DFT results

According to rev-vdW-DF2, AlGaPbBr6 (No. 146) has a shear modulus (Hill average) of 4.92 GPa, a Young's modulus (Hill average) of 12.68 GPa, an elastic constant C11 of 21.10 GPa, an elastic constant C12 of 7.04 GPa, an elastic constant C13 of 3.84 GPa and an elastic constant C33 of 18.81 GPa.

At the r2SCAN+SOC level, a neutral Ge vacancy (9-fold site) in BaRh6Ge4 (P-6m2) (33-atom cell) shows a density of states within about 0.4 eV of the Fermi level of 0.609 states/eV per atom.

At the HSE06 level, Mg2Cd2Se3Te (No. 5) shows a formation energy of -1.0 eV/atom.

At the r2SCAN+rVV10 level, an Al_V center (4-fold site) in Sc2VO5 (No. 82) (substitution level 1/5) shows a theoretical widest gap near the Fermi level of 1.699 eV and a theoretical gap between filled and empty levels of 0.000 eV.

At the EV93 level, a sheet of CaSb2O4 (C2/m) (1 layer) shows a theoretical smallest direct gap of 3.226 eV.

According to r2SCAN, an Au_Pt center in HfIrPtNi (No. 47) (substitution level 1/8) has a density of states within about 0.4 eV of the Fermi level of 0.453 states/eV per atom, a spin polarisation near the Fermi level of -39.23 %, a net spin moment of the cell of 4.433 μB and a largest spin moment on one atom of 0.466 μB.

According to vdW-DF-cx, a Va_V^{0} center (next to 4 C and 2 N) in Hf2V2C3N (No. 47) (32-atom host supercell) has a density of states within about 0.4 eV of the Fermi level of 0.467 states/eV per atom.

At the r2SCAN level, the TaMo2Si6(100) surface (No. 12) (film thickness 5.9 Å) shows a density of states within about 0.2 eV of the Fermi level of 0.362 states/eV per atom.